Computed values

Within PBE, rubidium hexafluoroplatinate(IV) in P-3m1, #164 (+2.25% [11-20]/[1-100] shear strain) is found to have a strain energy E_s of 0.345 meV/atom and a τ of 0.286 GPa.